Simulation summary

Task: estimate the r2SCAN+rVV10 with HSE06 band edges result for CaF2-type NiSi2 (110)/cubic KMgF3 (100) (remark: this method failed a lab check: a barrier's change between two metals on one substrate).
Answer: electron barrier 4.85 eV and hole barrier 4.95 eV

Q: What does r2SCAN+rVV10 with HSE06 band edges give for the monolayer InSe/Y (0001) interface (remark: the sheet didn't stay whole; this method failed a lab check: a barrier's change between two contacts, against spectra)?
A: The electron barrier is 0.880 eV and the hole barrier is 1.53 eV.

Task: estimate the r2SCAN+rVV10 with HSE06 band edges result for hexagonal La (0001)/rhombohedral ZnSnF6 (01-12) (remark: this method failed a lab check: a barrier's change between two metals on one substrate).
Answer: electron barrier 0.164 eV and hole barrier 6.16 eV

Task: estimate the r2SCAN+rVV10 with HSE06 band edges result for the Rh (001)–TiO2 (101) (rutile structure) interface.
Answer: electron barrier 1.02 eV
As measured, Rh on TiO2 (rutile) has a Schottky barrier for electrons of 0 eV (n-type, in hydrogen atmosphere).

Task: estimate the r2SCAN+rVV10 with HSE06 band edges result for H-phase Ti2AlN (0001)/trigonal CaMg2As2 (0001) (remark: this method failed a lab check: a barrier's change between two metals on one substrate).
Answer: electron barrier 0.298 eV and hole barrier 1.54 eV

Task: estimate the r2SCAN+rVV10 with HSE06 band edges result for P6/mmm YSi2(11-20) on Fmmm Cs2P3(111) (remark: this method failed a lab check: a barrier's change between two metals on one substrate).
Answer: electron barrier 1.04 eV and hole barrier 0.351 eV

Q: What does r2SCAN+rVV10 with HSE06 band edges give for P63/mmc Re(10-10) on P21/c La2Si2O7(001) (remark: this method failed a lab check: a barrier's change between two metals on one substrate)?
A: The electron barrier is 3.20 eV and the hole barrier is 3.75 eV.

Task: estimate the r2SCAN+rVV10 with HSE06 band edges result for face-centered cubic Pt (111)/trigonal ZrSe2 (0001) (remark: this method failed a lab check: a barrier's change between two metals on one substrate).
Answer: electron barrier 0.204 eV and hole barrier 0.642 eV

Q: What does r2SCAN+rVV10 with HSE06 band edges give for tetragonal TiAl3 (001)/cubic GaSb (100) (remark: this method failed a lab check: a barrier's change between two metals on one substrate)?
A: The electron barrier is 0.686 eV and the hole barrier is -0.0714 eV.

Task: estimate the r2SCAN+rVV10 with HSE06 band edges result for Nb(110) on LaScO3(001) (orthorhombic perovskite structure).
Answer: electron barrier 1.81 eV

Task: estimate the r2SCAN+rVV10 with HSE06 band edges result for the Au (001)–ZrO2 (111) (baddeleyite structure) interface.
Answer: electron barrier 1.83 eV
Experiment gives Au on ZrO2 a Schottky barrier for electrons of 3.5 eV (ALD film on (100) Si, internal photoemission).

Task: estimate the r2SCAN+rVV10 with HSE06 band edges result for face-centered cubic Al (100)/zircon-type HfSiO4 (110) (remark: this method failed a lab check: a barrier's change between two metals on one substrate).
Answer: electron barrier 1.80 eV and hole barrier 5.49 eV

Task: estimate the r2SCAN+rVV10 with HSE06 band edges result for tetragonal Hf2Ge (211)/monoclinic MgWO4 (010) (remark: this method failed a lab check: a barrier's change between two metals on one substrate).
Answer: electron barrier 0.407 eV and hole barrier 4.41 eV

Task: estimate the r2SCAN+rVV10 with HSE06 band edges result for bct In (110)/M'-type GdTaO4 (11-1) (remark: this method failed a lab check: a barrier's change between two metals on one substrate; 4f levels left out).
Answer: electron barrier 1.14 eV and hole barrier 4.46 eV

Task: estimate the r2SCAN+rVV10 with HSE06 band edges result for Pm-3m BaMoO3(100) on P21/c HfO2(111) (remark: this method failed a lab check: a barrier's change between two metals on one substrate).
Answer: electron barrier 1.36 eV and hole barrier 4.30 eV

Q: What does r2SCAN+rVV10 with HSE06 band edges give for the Cu (111)–BeO (10−10) (wurtzite type) interface?
A: The electron barrier is 5.17 eV.

Q: What does r2SCAN with HSE06 band edges give for an Os contact to GaAs (110) (remark: this method failed a lab check: a barrier's change between two contacts on one III–V crystal; this method failed a lab check: a barrier's change between two nitrides or other such compounds on Si or Ge)?
A: The electron barrier is 0.514 eV and the hole barrier is 0.712 eV.

Q: What does r2SCAN+rVV10 with HSE06 band edges give for rhombohedral perovskite LaCuO3 (01-12)/tetragonal Cu2ZnSnSe4 (100) (remark: this method failed a lab check: a barrier's change between two metals on one substrate)?
A: The electron barrier is 0.316 eV and the hole barrier is 0.447 eV.

Q: What does r2SCAN+rVV10 with HSE06 band edges give for fcc Cu (111)/monoclinic Cu2GeSe3 (010) (remark: this method failed a lab check: a barrier's change between two metals on one substrate)?
A: The electron barrier is -0.0592 eV and the hole barrier is 0.542 eV.

Q: What does r2SCAN+rVV10 with HSE06 band edges give for Fm-3m Ag(100) on C2/c SrAl4O7(100) (remark: this method failed a lab check: a barrier's change between two metals on one substrate)?
A: The electron barrier is 1.99 eV and the hole barrier is 3.60 eV.

Q: What does r2SCAN+rVV10 with HSE06 band edges give for cubic ThN (111)/C-type Lu2Si2O7 (010), lattice match 3 (remark: this method failed a lab check: a barrier's change between two metals on one substrate)?
A: The electron barrier is 2.16 eV and the hole barrier is 4.57 eV.

Q: What does r2SCAN+rVV10 with HSE06 band edges give for body-centered cubic W (110)/M'-type GdTaO4 (001), lattice match 4 (remark: this method failed a lab check: a barrier's change between two metals on one substrate; 4f levels left out)?
A: The electron barrier is 1.70 eV and the hole barrier is 3.90 eV.

Q: What does r2SCAN+rVV10 with HSE06 band edges give for the monolayer WSSe (S side down)/TiN (100) interface (remark: this method failed a lab check: a barrier's change between two contacts, against spectra)?
A: The electron barrier is 0.133 eV and the hole barrier is 1.80 eV.

Q: What does r2SCAN+rVV10 with HSE06 band edges give for α-Co2Si (100)/chalcopyrite CaGeN2 (100) (remark: this method failed a lab check: a barrier's change between two metals on one substrate)?
A: The electron barrier is 2.33 eV and the hole barrier is 1.68 eV.

Task: estimate the r2SCAN+rVV10 with HSE06 band edges result for face-centered cubic Au (110)/orthorhombic SrV2O6 (001) (remark: this method failed a lab check: a barrier's change between two metals on one substrate).
Answer: electron barrier 0.605 eV and hole barrier 3.60 eV

Task: estimate the r2SCAN with HSE06 band edges result for an YSi contact to Ge (111).
Answer: electron barrier 0.433 eV and hole barrier 0.220 eV

Task: estimate the r2SCAN+rVV10 with HSE06 band edges result for tetragonal CoPt (100)/orthorhombic perovskite GdGaO3 (100) (remark: this method failed a lab check: a barrier's change between two metals on one substrate; 4f levels left out).
Answer: electron barrier 2.38 eV and hole barrier 3.44 eV

Task: estimate the r2SCAN+rVV10 with HSE06 band edges result for R-3m Ti5Al2C3(0001) on F-43m InSb(111)A (remark: this method failed a lab check: a barrier's change between two metals on one substrate).
Answer: electron barrier 0.273 eV and hole barrier -0.184 eV

Q: What does r2SCAN+rVV10 with HSE06 band edges give for the monolayer MoSe2/Ru (10-10) interface (remark: this method failed a lab check: a barrier's change between two contacts, against spectra)?
A: The electron barrier is 0.831 eV and the hole barrier is 0.974 eV.

Q: What does r2SCAN+rVV10 with HSE06 band edges give for P63/mmc Mg(0001) on Fm-3m RbI(100), fit 2 (remark: this method failed a lab check: a barrier's change between two metals on one substrate)?
A: The electron barrier is 1.90 eV and the hole barrier is 2.71 eV.

Q: What does r2SCAN+rVV10 with HSE06 band edges give for Pm-3m ScAl3(100) on I-42d ZnSnSb2(100) (remark: this method failed a lab check: a barrier's change between two metals on one substrate)?
A: The electron barrier is 0.382 eV and the hole barrier is -0.0197 eV.

Q: What does r2SCAN+rVV10 with HSE06 band edges give for tetragonal TiAl3 (101)/rhombohedral CaMgC2O6 (10-14) (remark: this method failed a lab check: a barrier's change between two metals on one substrate)?
A: The electron barrier is 2.37 eV and the hole barrier is 4.83 eV.